{"formula": "Ag2Cu4Pt", "sg": "Imm2", "case": "+2.4% uniaxial strain along [100]", "xc": "PBEsol", "cell volume per atom [A^3/atom]": 13.5}
{"formula": "Sc6TeSe", "sg": "Amm2", "case": "+3% biaxial strain in the (001) plane", "xc": "HISS+SOC", "calculated VBM–CBM gap [eV]": 0.00}
{"formula": "C6H4FNO2", "sg": "P1", "case": "at 2 GPa", "xc": "rVV10", "cell volume per atom [A^3/atom]": 8.9}
{"formula": "Nb2InO6", "sg": "C2/m", "xc": "OFR2", "average DOS within approximately ±0.2 eV of the Fermi level [states/eV per atom]": 0.317}
{"formula": "ZnPo", "sg": "P63mc", "case": "+3% biaxial strain in the (0001) plane", "xc": "r²SCAN0", "remark": "doubtful", "calculated lowest direct band-gap energy E_dir [eV]": 1.192}
{"formula": "trigonal PtCo2", "sg": "No. 164", "xc": "r²SCAN+SOC", "average DOS within approximately ±0.2 eV of the Fermi level [states/eV per atom]": 0.750, "max. atomic spin moment ms [μB]": 1.951, "max. abs. orbital moment on a single atom [μB]": 0.083}
{"formula": "tetragonal FeMnS2", "sg": "No. 115", "case": "-1.5% biaxial (001) strain at constant perpendicular cell length", "xc": "HSEsol", "remark": "not the ground state; doubtful", "net magnetization [Bohr magnetons per atom]": 0.25}
{"formula": "tetragonal ordered In0.5Ga0.5Se", "sg": "No. 123", "xc": "LDA", "remark": "doubtful: it includes the strain energy of another functional's geometry", "E_form [eV per atom]": -0.40}
{"formula": "Ta7Cu6", "sg": "R-3m", "case": "+1.5% biaxial strain in the (0001) plane", "xc": "r²SCAN", "lattice parameter along the a axis [Å]": 5.035, "cell parameter along the c axis [Å]": 27.05, "density [g cm⁻³]": 13.82, "average nearest-neighbor distance [Å]": 2.583, "minimum distance from Cu to its nearest neighbors [Å]": 2.469, "distance from Cu to its farthest first-shell neighbor [Å]": 3.039}
{"formula": "alpha-KrF2", "case": "2 GPa", "xc": "r²SCAN+rVV10", "electron effective mass m* [m_0]": 0.94}
{"formula": "VRe8", "sg": "I4/mmm", "case": "on the lattice of VW8", "xc": "r²SCAN", "average DOS within approximately ±0.2 eV of the Fermi level [states/eV per atom]": 0.971}
{"formula": "monoclinic HgCuF5", "sg": "No. 12", "xc": "HSE06", "net magnetization [Bohr magnetons per atom]": 0.29}